Task: estimate the ωB97M-V/SMD//B3LYP-D4 result for the aqueous cleavage of the Si-H bond of Si-H on the dimer of a nine-atom cage cut from Si(100) and capped with H (a cluster model of silicon) by F⁻ (with 3 extra explicit water molecules and 1 M etchant, via an associative route) (remark: this method missed its lab check).
Answer: gas-phase electronic energy term in the Gibbs free energy barrier ΔG‡ at 25 °C 6.5 kJ/mol, continuum solvation contribution to the Gibbs energy of activation at 25 °C 82.8 kJ/mol, ZPE contribution to ΔG‡ at 25 °C -8.6 kJ/mol, thermal contribution to the activation enthalpy (excluding zero-point energy) at 25 °C -0.4 kJ/mol and entropy correction (-TΔS) to the Gibbs activation energy at 25 °C 58.2 kJ/mol

Q: What does ωB97M-V/SMD//B3LYP-D4 give for Si–O bond cleavage in water of the SiON model cluster Si(NH2)3–OSiH3 by HF with added HCl (associative reaction path, 1 M etchant as a preformed complex, 3 added explicit waters) (remark: this method missed its lab check; probably overstates the barrier, as another protonated group would leave first)?
A: The gas-phase electronic energy term in the Gibbs free energy barrier ΔG‡ at 25 °C is 48.1 kJ/mol, the continuum solvation contribution to the Gibbs energy of activation at 25 °C is 64.9 kJ/mol, the ZPE contribution to ΔG‡ at 25 °C is -15.0 kJ/mol, the thermal contribution to the activation enthalpy (excluding zero-point energy) at 25 °C is -3.6 kJ/mol and the entropy correction (-TΔS) to the Gibbs activation energy at 25 °C is 7.7 kJ/mol.

Q: What does ωB97M-V/SMD//B3LYP-D4 give for the aqueous oxidation of the Ge-H bond of GeH2(SiH3)-H (a SiGe cluster model) by peracetic acid with HF (3 additional explicit water molecules, 1 M preassociated etchant, single-step oxidation) (remark: this method missed its lab check; B3LYP-D4 and ωB97M-V disagree, so the saddle may be misplaced; probably too high, as this functional overestimates saddles with a long O-O bond; ωB97M-V's barriers for Ge and SiGe are far above those from measured etch rates)?
A: The gas-phase electronic energy term in the Gibbs free energy barrier ΔG‡ at 25 °C is 93.6 kJ/mol, the continuum solvation contribution to the Gibbs energy of activation at 25 °C is 2.0 kJ/mol, the ZPE contribution to ΔG‡ at 25 °C is -6.8 kJ/mol, the thermal contribution to the activation enthalpy (excluding zero-point energy) at 25 °C is 3.7 kJ/mol and the entropy correction (-TΔS) to the Gibbs activation energy at 25 °C is 38.2 kJ/mol.

Q: What does ωB97M-V/SMD//B3LYP-D4 give for the aqueous cleavage of the Si-C bond of Si(OH)3-CH3 (a cluster model of a low-k organosilicate) by HF (no further explicit waters, etchant at 1 mol/L, associative path) (remark: this method missed its lab check)?
A: The gas-phase electronic energy term in the Gibbs free energy barrier ΔG‡ at 25 °C is 131.4 kJ/mol, the continuum solvation contribution to the Gibbs energy of activation at 25 °C is -10.1 kJ/mol, the ZPE contribution to ΔG‡ at 25 °C is 3.5 kJ/mol, the thermal contribution to the activation enthalpy (excluding zero-point energy) at 25 °C is -4.9 kJ/mol and the entropy correction (-TΔS) to the Gibbs activation energy at 25 °C is 38.0 kJ/mol.

Task: estimate the ωB97M-V/SMD//B3LYP-D4 result for the aqueous cleavage of the Si-O bond of Si(OH)2F-OSi(OH)3 (a cluster model of SiO2) by acid hydrolysis with H3O⁺ (6 further explicit waters, etchant at 1 mol/L, associative path) (remark: this method missed its lab check; probably too high, as the hydronium must stay beside the bond).
Answer: gas-phase electronic energy term in the Gibbs free energy barrier ΔG‡ at 25 °C -51.0 kJ/mol, continuum solvation contribution to the Gibbs energy of activation at 25 °C 25.9 kJ/mol, ZPE contribution to ΔG‡ at 25 °C 16.6 kJ/mol, thermal contribution to the activation enthalpy (excluding zero-point energy) at 25 °C -6.1 kJ/mol and entropy correction (-TΔS) to the Gibbs activation energy at 25 °C 70.1 kJ/mol

Q: What does ωB97M-V/SMD//B3LYP-D4 give for the aqueous reaction Y(OH)2(H2O)-OSi(OH)3 + HF (Y–O cleavage, Y silicate cluster model) (3 additional explicit waters, etchant concentration 1 mol/L, via initial coordination of the entering group to the metal) (remark: this method missed its lab check; the metal has fewer neighbors than in many solids, so may react far more easily than its film; the metal may hold too few waters; ωB97M-V's barriers on metals are below measured ones; forms with a further bridge, which can be much lower, were left out)?
A: The gas-phase electronic energy term in the Gibbs free energy barrier ΔG‡ at 25 °C is 28.4 kJ/mol, the continuum solvation contribution to the Gibbs energy of activation at 25 °C is 7.8 kJ/mol, the ZPE contribution to ΔG‡ at 25 °C is -3.4 kJ/mol, the thermal contribution to the activation enthalpy (excluding zero-point energy) at 25 °C is -3.2 kJ/mol and the entropy correction (-TΔS) to the Gibbs activation energy at 25 °C is 6.5 kJ/mol.

Q: What does ωB97M-V/SMD//B3LYP-D4 give for H3O⁺-mediated Ge–O bond hydrolysis in Ge(OH)–OGeOH (GeO cluster model) in aqueous solution (with 3 extra explicit water molecules and 1 M etchant, via an associative route) (remark: this method missed its lab check)?
A: The gas-phase electronic energy term in the Gibbs free energy barrier ΔG‡ at 25 °C is -102.1 kJ/mol, the continuum solvation contribution to the Gibbs energy of activation at 25 °C is 59.3 kJ/mol, the ZPE contribution to ΔG‡ at 25 °C is 10.9 kJ/mol, the thermal contribution to the activation enthalpy (excluding zero-point energy) at 25 °C is -5.2 kJ/mol and the entropy correction (-TΔS) to the Gibbs activation energy at 25 °C is 66.5 kJ/mol.

Q: What does ωB97M-V/SMD//B3LYP-D4 give for the aqueous reaction ZrF3-OSi(OH)3 + H3PO4 (Zr–O cleavage, Zr silicate cluster model) (3 additional explicit waters, etchant concentration 1 mol/L, via initial coordination of the entering group to the metal) (remark: this method missed its lab check; the metal has fewer neighbors than in many solids, so may react far more easily than its film; the metal may hold too few waters; ωB97M-V's barriers on metals are below measured ones; forms with a further bridge, which can be much lower, were left out)?
A: The gas-phase electronic energy term in the Gibbs free energy barrier ΔG‡ at 25 °C is 63.5 kJ/mol, the continuum solvation contribution to the Gibbs energy of activation at 25 °C is -39.3 kJ/mol, the ZPE contribution to ΔG‡ at 25 °C is 1.5 kJ/mol, the thermal contribution to the activation enthalpy (excluding zero-point energy) at 25 °C is -0.2 kJ/mol and the entropy correction (-TΔS) to the Gibbs activation energy at 25 °C is 0.9 kJ/mol.